First-principles data

r²SCAN+rVV10 run on Co(0001) with a terrace Cl coverage of 1.2 nm⁻², etch step *CoCl2 + *Cl → CoCl3(g) (the Co is an adatom, and takes Cl from the terrace), simulation cell with a 0.84 nm² cross-section parallel to the surface (remark: the saddle may be that of another motion) finished: interatomic Co-Cl distance in the activated complex (bond made by the reaction) = 3.35 Å, Co-Cl distance at the transition state, a bond that the reaction breaks, shorter of two = 2.34 Å, Co–Cl distance at the saddle point, longer of two bonds broken by the reaction = 2.36 Å, lower bound on the imaginary frequency of the transition state = 58 cm^-1